Formula  Space group  Case  measured  Method  Remark  Formation energy [eV per atom]
InPt₄  Imma, #74  -  -  rev-vdW-DF2  doubtful: it includes the strain energy of another functional's geometry  -0.20
Sr₃AsBi  Pmmn, #59  -  -  HSE  -  -1.16
SrBa₂Na₃AsSb₂  Amm2, #38  -  -  r²SCAN  -  -1.05
SnPd₂BaSb  P2₁/m, #11  -  -  BEEF-vdW  doubtful: it includes the strain energy of another functional's geometry  -0.75
ZrPtSSe3  Cm  sheet, 1 layer  -  r2SCAN+D3(BJ)  -  -0.88
SrW6S8  R-3  -  -  MACE-MPA-0 (machine-learned potential)  -  -0.68
Zr4Sb2AsP  P-3m1  -  -  HSE  doubtful: it includes the strain energy of another functional's geometry  -1.24
Cr₅MgTe₃Se₅  Cm, #8  -  -  GGA-PBEsol  -  -0.39
ZrSrN₂  Imma, #74  -  -  r²SCAN  -  -1.30
Pb₂Ga₃Zn₆Sr₃Ge  Fmm2, #42  -  -  PET-OMAD-S (machine-learned potential)  -  -0.33
hafnium nitride  P6₃/mmc, #194  -  HfN (B1, Fm-3m): formation enthalpy -88.2 kcal/mol (298 K)  SevenNet-0 (machine-learned potential)  -  -1.77
GaAu₂Sr  P6₃/mmc, #194  -  -  r2SCAN+SOC  doubtful: it includes the strain energy of another functional's geometry  -0.63
CuAsO4  I41md  -  -  GGA-PBEsol  -  -0.83
V₃Ti₂Si₄  P2₁/c, #14  -  -  PET-OMat-S (machine-learned potential)  -  -0.71
InAl₇Ir₂Ba₂  P2/m, #10  -  -  GGA-PBEsol  -  -0.46
AuAg₄Pd₅Mg₂  Cm, #8  -  -  MS-PBEl  doubtful: it includes the strain energy of another functional's geometry  -0.30
Al₂ScY₃N₆  C2/m, #12  -  -  GGA-PBEsol  -  -1.49
NbSiSe  P4/nmm, #129  -  -  HSE06+D3(BJ)  doubtful: it includes the strain energy of another functional's geometry  -0.80
GaAl₃Ba₂O₈  P3, #143  -  -  WC  doubtful: it includes the strain energy of another functional's geometry  -2.82
Pt₅Nb₃Ta  Imm2, #44  -  -  r²SCAN  -  -0.55
CsAuC2  P4/mmm  -  -  r²SCAN  -  0.06
TiCu₂F₆  P-31m, #162  -  -  HSE  -  -2.50
Ru₂MnMo₂Ta  I4/mmm, #139  -  -  MACE-MPA-0 (machine-learned potential)  -  -0.01
Cd₃Zn₃Mg₄Se₈Te₂  Cm, #8  -  -  SevenNet-l3i5+D3(BJ) (machine-learned potential)  -  -0.75